| formula | system | method | remark | result |
|---|---|---|---|---|
| tetragonal (P42/nmc) Hf0.5Zr0.5O2 with Y on 6.25% of the cation sites and compensating vacancies on 1.56% of the O sites | clamped to the polar phase's (001) plane at -2% biaxial strain, in its own lowest orientation, one quasi-random Hf15Zr15Y2O63 cell | r2SCAN+rVV10 | - | effective CN of Y 7.8; average bond length of Y 2.303 Å; effective CN of Hf 6.6; average bond length of Hf 2.126 Å; effective CN of Zr 7.0; average bond length of Zr 2.155 Å |
| polar orthorhombic (Pca21) Hf0.5Zr0.5O2 with Y on 6.25% of the cation sites, compensating vacancies on 1.56% of the O sites and uncompensated vacancies on 3.12% of the O sites | stress-free, one quasi-random Hf15Zr15Y2O61 cell | r2SCAN+rVV10 | - | effective CN of Y 6.3; average bond length of Y 2.255 Å; effective CN of Hf 6.5; average bond length of Hf 2.128 Å; effective CN of Zr 6.3; average bond length of Zr 2.138 Å |
| antipolar Pbca ZrO2 co-doped with 6.25% Y on the cation sublattice and 3.12% F on the anion sublattice | zero stress, one Zr30Y2O62F2 special quasirandom structure (SQS) | r2SCAN+rVV10 | - | effective CN of Y 7.0; average bond length of Y 2.253 Å; effective CN of Zr 6.8; average bond length of Zr 2.150 Å; effective CN of O 3.4; average bond length of O 2.151 Å |
| antipolar Pbca Hf0.5Zr0.5O2 co-doped with 6.25% Y and 6.25% Ga on the cation sublattice and charge-compensated by 3.12% vacancies on the O sublattice | zero stress, one Hf14Zr14Y2Ga2O62 special quasirandom structure (SQS) | r2SCAN+rVV10 | - | effective CN of Y 6.8; average bond length of Y 2.285 Å; effective CN of Hf 6.7; average bond length of Hf 2.129 Å; effective CN of Zr 6.5; average bond length of Zr 2.134 Å |
| yttrium-doped HfO2 in the polar Pca2_1 phase, Y on 6.25% of cation sites with compensating V_O on 1.56% of O sites | film orientation (111), -1% biaxial strain, Hf30Y2O63 simulation cell, one quasi-random structure | r2SCAN+rVV10 | - | effective CN of Y 6.4; average bond length of Y 2.246 Å; effective CN of Hf 6.7; average bond length of Hf 2.123 Å; effective CN of O 3.4; average bond length of O 2.127 Å |
| antipolar Pbca HfO2 co-doped with 12.5% Y and 6.25% Si on the cation sublattice and charge-compensated by 3.12% vacancies on the O sublattice | zero stress, one Hf26Y4Si2O62 special quasirandom structure (SQS) | r2SCAN+rVV10 | - | effective CN of Y 6.7; average bond length of Y 2.278 Å; effective CN of Hf 6.4; average bond length of Hf 2.117 Å; effective CN of Si 4.9; average bond length of Si 1.733 Å |
| yttrium-doped ZrO2 in the polar Pca2_1 phase, Y on 6.25% of cation sites with compensating V_O on 1.56% of O sites | film orientation (001), 0% biaxial strain, Zr30Y2O63 simulation cell, one quasi-random structure | r2SCAN+rVV10 | - | effective CN of Y 6.4; average bond length of Y 2.261 Å; effective CN of Zr 6.6; average bond length of Zr 2.144 Å; effective CN of O 3.4; average bond length of O 2.148 Å |
| antipolar orthorhombic (Pbca) Hf0.5Zr0.5O2 co-doped with 9.38 cat.% Y and 9.38 cat.% P | zero stress, one Hf13Zr13Y3P3O64 special quasirandom structure (SQS) | r2SCAN+rVV10 | - | effective CN of Y 6.6; average bond length of Y 2.280 Å; effective CN of Hf 6.3; average bond length of Hf 2.117 Å; effective CN of Zr 6.4; average bond length of Zr 2.134 Å |
| perovskite SrTiO3 with 6 Y for Sr and 6 Al for Ti in 8 formula units | one quasi-random cell, stress-free, space group Pm | r2SCAN+rVV10 | not checked against measurements | effective coordination number (ECN) of yttrium 7.8; largest deviation of Y from its ideal lattice site 0.30 Å; average Al bond length 1.909 Å; smallest nearest-neighbor distance around Al 1.885 Å; effective coordination number (ECN) of aluminum 6; largest deviation of Al from its ideal lattice site 0.04 Å |
| antipolar orthorhombic HfO2 (space group Pbca) with substitutional yttrium at 6.25% of cation sites, charge-compensating vacancies at 1.56% of O sites and uncompensated vacancies at another 3.12% of O sites | zero stress, one Hf30Y2O61 special quasirandom structure (SQS) | r2SCAN+rVV10 | - | effective CN of Y 6.9; average bond length of Y 2.283 Å; effective CN of Hf 6.4; average bond length of Hf 2.123 Å; effective CN of O 3.4; average bond length of O 2.129 Å |
| tetragonal (P42/nmc) Hf0.5Zr0.5O2 co-doped with Y on 6.25% and Ge on 3.12% of the cation sites, with compensating vacancies on 1.56% of the O sites | zero stress, one Zr15Hf14Y2GeO63 special quasirandom structure (SQS) | r2SCAN+rVV10 | - | effective CN of Y 7.8; average bond length of Y 2.318 Å; effective CN of Hf 6.8; average bond length of Hf 2.148 Å; effective CN of Zr 6.6; average bond length of Zr 2.144 Å |
| polar orthorhombic (space group No. 29) HfO2 co-substituted with Y (6.25% of cation sites) and Ti (3.12% of cation sites) plus compensating O-site vacancies (1.56% of O sites) | zero stress, one Hf29Y2TiO63 special quasirandom structure (SQS) | r2SCAN+rVV10 | - | effective CN of Y 6.8; average bond length of Y 2.266 Å; effective CN of Hf 6.7; average bond length of Hf 2.129 Å; effective CN of Ti 5.7; average bond length of Ti 1.987 Å |